With HISS, we obtain for a S atom occupying an O lattice site (SO) in ordered Hf0.5Zr0.5O2 in Pc, No. 7 (O site, 1 Hf + 2 Zr neighbours at a mean 2.11 Å, net moment 0 μB at charge 0 and 1 μB at charge -1, metastable form at charge 0) a mass-weighted displacement ΔQ between the charge states (0/-1) of 1.72 amu^½ Å and a largest displacement of an atom between the charge states (0/-1) of 0.16 Å. With HSE06, we obtain for Rh on Si's site in 3C-SiC in F-43m (net spin 0 μB at charge +1 and 1 μB at charge 0) a mass-weighted displacement ΔQ between the charge states (+1/0) of 0.73 amu^½ Å and a largest displacement of an atom between the charge states (+1/0) of 0.06 Å. Calculations on the Pt-Al pair (PtSi–AlSi) in c-Si (spin-polarized, total moment 0 μB at charge state +1 and 1 μB at charge state 0) with DD-r²SCAN yield a mass-weighted displacement ΔQ between the charge states (+1/0) of 2.43 amu^½ Å and a largest displacement of an atom between the charge states (+1/0) of 0.13 Å. Calculations on the Li-C pair (Li_i–C_O) in α-quartz O2Si in P3_221, No. 154 (spin-polarized, total moment 1 μB at charge state +2 and 2 μB at charge state +1, not the lowest-energy structure but a metastable one at charge state +1) with r²SCAN (remark: one charge is never the lowest (negative U); the pair isn't bound at some charges) yield a mass-weighted displacement ΔQ between the charge states (+2/+1) of 8.70 amu^½ Å and a largest displacement of an atom between the charge states (+2/+1) of 1.05 Å.